Simulation summary

Formula & Symmetry & System & Theory & Result & experimental value \\
\hline
YbMgGa₄ & P-6m2, no. 187 & - & DFT-r2SCAN & resistivity rise at 300 K 0.36 % per K; resistivity at 77 K 4.1 μΩ cm; resistivity of 8nm wire along best of three axes at 300 K 44 μΩ cm; current weighted mean free path at 300 K 16 nm; Drude lifetime at 300 K 23 fs; electronic thermal conductivity by Wiedemann Franz at 300 K 32 W/(m K) & - \\
potassium trichlorocuprate(I) (K₂CuCl₃) & Pnma, no. 62 & hole carriers & HSE06 + spin-orbit coupling & Seebeck coefficient at 300 K (doping 1e+18 per cm³) 746 μV/K; Seebeck coefficient at 300 K (doping 1e+19 per cm³) 547 μV/K; Seebeck coefficient at 300 K (doping 1e+20 per cm³) 348 μV/K; Seebeck coefficient at 300 K (doping 1e+21 per cm³) 150 μV/K & - \\
NbS₂Cl₂ & C2/m, no. 12 & - & r²SCAN+rVV10 & energy above hull 0.0 meV/atom; cohesive energy 4.39 eV/atom; density 3.50 g/cm³ & density = 3.45 g/cm³ (monoclinic, X-ray density) \\
manganese aluminum germanide (MnAlGe) & Pnma, no. 62 & calculated at 600 K & DFT-r2SCAN & lattice thermal conductivity 1.9 W/(m K); isotopically pure lattice thermal conductivity 2.0 W/(m K); lattice thermal conductivity in 100 nm grains 1.7 W/(m K); lattice thermal diffusivity 0.69 mm²/s; isochoric heat capacity 2.80 MJ/(m³ K); heat capacity weighted anharmonic linewidth percent of frequency 4.7 & - \\